Computed values

[r2SCAN+D3(BJ)] TaAt4 (No. 12), astatine-site iodine (I_At) (site 3 of 3), substituted fraction x = 1/24: energy of substitution = -0.33 eV
[MACE-MPA-0+D3(BJ) (machine-learned potential)] In5GaN6 (No. 146), nitrogen-site phosphorus (P_N) (site 4 of 4), substituted fraction x = 1/12: energy of substitution = 0.56 eV
[GGA-PBEsol] Ag5CuAl4 (No. 6), silver-site gold (Au_Ag) (site 4 of 5), substituted fraction x = 1/20: energy of substitution = -0.47 eV
[HSE] ordered InP0.5As0.25Sb0.25 (No. 82), arsenic-site germanium (Ge_As), substituted fraction x = 1/5 (remark: doubtful: it includes the strain energy of another functional's geometry): energy of substitution = 1.62 eV
[AM05] Be3Nb (No. 166), niobium-site hafnium (Hf_Nb) (16-fold site), substituted fraction x = 1/12 (remark: doubtful: it includes the strain energy of another functional's geometry): energy of substitution = 0.44 eV
[optB88-vdW] Pd2B (No. 58), palladium-site lithium (Li_Pd), substituted fraction x = 1/16 (remark: doubtful: it includes the strain energy of another functional's geometry): energy of substitution = 0.24 eV
[r²SCAN] BaIrGa6 (No. 123), barium-site lanthanum (La_Ba), substituted fraction x = 1/4: energy of substitution = -0.80 eV
[GGA-PBEsol] Pb7S3Se3Te (No. 8), lead-site sodium (Na_Pb) (site 2 of 7), substituted fraction x = 1/21: energy of substitution = -0.56 eV